Calculated properties

rhombohedral As1 Ga2 In2 P3 (R3m, no. 160), under biaxial strain of +1.5% in the (0001) plane; DFT-PBEsol; strain energy per atom 4.221 meV per atom; ⟨σ$_∥$⟩ (tension positive) 2.010 GPa
Sr2PbZrO6 (P4/mmm); MACE-MPA-0 (machine-learned potential); formation energy -2.56 eV/atom
pyrite-type magnesium ditelluride; DFT-PBE; Hill shear modulus 21.87 GPa; isotropic Young's modulus in the Voigt–Reuss–Hill (VRH) scheme 55.04 GPa; c$_{11}$ 65.12 GPa; c$_{12}$ 24.39 GPa; c$_{44}$ 22.93 GPa
Ba2FeNbO6 (P4/mmm), +2.4% uniaxial strain along [001]; DFT-PBEsol (remark: not the ground state); average volume per atom 13.2 Å³/atom
Li6SbAsO8 (P2); SevenNet-l3i5 (machine-learned potential); average volume per atom 9.3 Å³/atom
cubic tetracobalt nitride (Pm-3m, no. 221), at the lattice parameters of Mn$_4$N; DFT-PBEsol; incompressibility 234 GPa
Mg2CdZnO4 (P4mm); DFT (LDA); density of states N(E) averaged over approximately E$_F$ ± 0.2 eV 0.039 states/eV per atom
rhombohedral Ge1 Ru4 Sn3 (R3, no. 146); DFT-PBEsol; calculated energy band gap 0.00 eV
cubic palladium (Fd-3m, no. 227); DFT-PBEsol (remark: without LO-TO splitting); ω$_{max}$(Γ) 360 cm⁻¹
tetragonal Nb1 O6 Sn1 Sr2 (P4/mmm, no. 123); MACE-MPA-0 (machine-learned potential); average volume per atom 13.8 Å³/atom
Cr3Se4, sheet; DFT (LDA); work function Φ 5.14 eV
orthorhombic Ge4 Nb1 Ta1 (F222, no. 22); r²SCAN+rVV10 (remark: doubtful: it includes the strain energy of another functional's geometry); formation energy -0.26 eV/atom
monoclinic Co1 Ge1 Pt3 Si3 (Pm, no. 6), external pressure of 16 GPa; PW91; average volume per atom 13.9 Å³/atom
Zn5HgSe2Te4 (P3m1); Stillinger-Weber (force field); lowest zone-center optical phonon frequency (negative if imaginary) 27.75 cm⁻¹
V2Se5 (I4/mmm), at 2 GPa; DFT-PBEsol; relative volume change -4.217 %
SnPSe3 (P21/c), -1% uniaxial strain along [100]; HSEsol; calculated energy band gap 1.89 eV [experiment: unstrained SnPSe3 (P21/c): band gap 1.73 eV (single crystal)]